Calculated properties

crystal  symmetry  theory  result
ZnTiMo(PO4)3  R3c, #161  DFT-HSE06  computed Eg 1.51 eV
CuAsS2  R-3, #148  DFT-r2SCAN  As quadrupolar coupling constant CQ (absolute value) 144 MHz; frequency of the uppermost As NQR line 73.4 MHz
Cs2KRuCl6  Fm-3m, #225  r²SCAN+rVV10 shifted to the HSE06 gap  n(0) 1.78; ε∞ 3.15; RI at 589 nm 1.91; E_onset (direct absorption, α = 1/μm) 2.19 eV; computed energy difference ΔE (absorption onset minus band gap) 0.16 eV; E_onset (direct absorption, α = 10/μm) 2.32 eV
Al2MoF9  P-3m1, #164  r²SCAN+U  aluminum electric field gradient (Vzz) 0.123 ×10²¹ V/m²; η of the EFG at Al 0.00; Al quadrupolar coupling constant CQ (absolute value) 0.435 MHz; frequency of the uppermost Al NQR line 0.130 MHz; molybdenum electric field gradient (Vzz) -2.21 ×10²¹ V/m²; η of the EFG at Mo 0.00
CaYCo4P4  P4/mmm, #123  DFT-r2SCAN  average interband dielectric loss factor ε″ over the 800–2500 nm band 21
InTe5  Cm, #8  r²SCAN+rVV10  hyperbolic bandwidth 0.00 eV; average interband dielectric loss factor ε″ over the 800–2500 nm band 54
SrAu3Sb2  P-1, #2  r²SCAN+rVV10  mean Bader atomic volume of strontium 19.4 Å3; mean Bader atomic volume of gold 24.1 Å3; mean Bader atomic volume of antimony 26.4 Å3
AgBrF5  P-1, #2  r²SCAN+rVV10  atomic volume 15.3 Å³/atom